{"formula": "intermetallic Rh2Pd7", "sg": "#69", "xc": "r²SCAN", "remark": "doubtful", "shear modulus (Hill average) [GPa]": 78.49, "Young's modulus (Hill average) [GPa]": 207.2, "Poisson's ratio (Hill average)": 0.320, "longitudinal speed of sound in a polycrystal [km/s]": 5.007, "transverse speed of sound in a polycrystal [km/s]": 2.576, "elastic Debye temperature [K]": 349.6}
{"formula": "Li2CaGe", "sg": "Fm-3m", "xc": "rev-vdW-DF2", "shear modulus (Hill average) [GPa]": 29.18, "Young's modulus (Hill average) [GPa]": 70.13, "elastic constant C11 [GPa]": 69.97, "elastic constant C12 [GPa]": 23.80, "elastic constant C44 [GPa]": 34.13, "Poisson's ratio (Hill average)": 0.202}
{"formula": "Ba2ZnSbBi", "sg": "#36", "xc": "PET-OMat-S (machine-learned potential)", "shear modulus (Hill average) [GPa]": 14.59, "Young's modulus (Hill average) [GPa]": 37.41, "Poisson's ratio (Hill average)": 0.282, "longitudinal speed of sound in a polycrystal [km/s]": 2.881, "transverse speed of sound in a polycrystal [km/s]": 1.587, "elastic Debye temperature [K]": 156.0}
{"formula": "YGeTaO6", "sg": "#163", "case": "fixed YTiTaO6 cell", "xc": "SevenNet-l3i5 (machine-learned potential)", "shear modulus (Hill average) [GPa]": 66.46, "Young's modulus (Hill average) [GPa]": 172.1, "elastic constant C11 [GPa]": 272.9, "elastic constant C12 [GPa]": 119.9, "elastic constant C13 [GPa]": 87.76, "elastic constant C33 [GPa]": 169.9}
{"formula": "intermetallic Zr3W", "sg": "#71", "xc": "PET-OMat-S (machine-learned potential)", "shear modulus (Hill average) [GPa]": 31.41, "Young's modulus (Hill average) [GPa]": 85.30, "Poisson's ratio (Hill average)": 0.358, "longitudinal speed of sound in a polycrystal [km/s]": 3.970, "transverse speed of sound in a polycrystal [km/s]": 1.868, "elastic Debye temperature [K]": 226.5}
{"formula": "rubidium gallium bismuth hydride RbGaBiH", "sg": "#156", "xc": "SG4", "shear modulus (Hill average) [GPa]": 13.12, "Young's modulus (Hill average) [GPa]": 33.02, "elastic constant C11 [GPa]": 58.50, "elastic constant C12 [GPa]": 20.98, "elastic constant C13 [GPa]": 10.92, "elastic constant C33 [GPa]": 24.67}
{"formula": "ruthenium platinum palladium silicide RuPt2PdSi4", "sg": "#6", "xc": "SevenNet-l3i5 (machine-learned potential)", "shear modulus (Hill average) [GPa]": 39.50, "Young's modulus (Hill average) [GPa]": 109.4, "Poisson's ratio (Hill average)": 0.385, "longitudinal speed of sound in a polycrystal [km/s]": 4.641, "transverse speed of sound in a polycrystal [km/s]": 2.007, "elastic Debye temperature [K]": 273.5}
{"formula": "intermetallic Pt4Cu3Sn", "sg": "#139", "xc": "MACE-MPA-0 (machine-learned potential)", "shear modulus (Hill average) [GPa]": 56.55, "Young's modulus (Hill average) [GPa]": 153.2, "elastic constant C11 [GPa]": 243.6, "elastic constant C12 [GPa]": 134.9, "elastic constant C13 [GPa]": 154.5, "elastic constant C33 [GPa]": 205.1}
{"formula": "AgFeBr2I2", "sg": "C2", "xc": "MACE-MPA-0 (machine-learned potential)", "remark": "doubtful: it relaxed to a cell whose proportions differ from the given one's by over 8%", "shear modulus (Hill average) [GPa]": 3.81, "Young's modulus (Hill average) [GPa]": 9.44, "highest zone-centre vibration of the computed cell [cm⁻¹]": 253.6, "Poisson's ratio (Hill average)": 0.238, "longitudinal speed of sound in a polycrystal [km/s]": 1.651, "transverse speed of sound in a polycrystal [km/s]": 0.969}
{"formula": "intermetallic Sc2Pd4ZnIn", "sg": "#166", "xc": "PET-OMAD-S (machine-learned potential)", "shear modulus (Hill average) [GPa]": 27.43, "Young's modulus (Hill average) [GPa]": 76.79, "elastic constant C11 [GPa]": 194.2, "elastic constant C12 [GPa]": 104.5, "elastic constant C13 [GPa]": 85.26, "elastic constant C33 [GPa]": 211.2}
{"formula": "Hg4Se3S", "sg": "P-43m", "xc": "SevenNet-0 (machine-learned potential)", "shear modulus (Hill average) [GPa]": 8.00, "Young's modulus (Hill average) [GPa]": 22.61, "elastic constant C11 [GPa]": 50.87, "elastic constant C12 [GPa]": 39.29, "elastic constant C44 [GPa]": 9.94, "Poisson's ratio (Hill average)": 0.413}
{"formula": "Zr2Rh4CoNi", "sg": "Cmmm", "xc": "MACE-MPA-0 (machine-learned potential)", "shear modulus (Hill average) [GPa]": 88.25, "Young's modulus (Hill average) [GPa]": 228.9, "Poisson's ratio (Hill average)": 0.297, "longitudinal speed of sound in a polycrystal [km/s]": 5.567, "transverse speed of sound in a polycrystal [km/s]": 2.991, "elastic Debye temperature [K]": 403.4}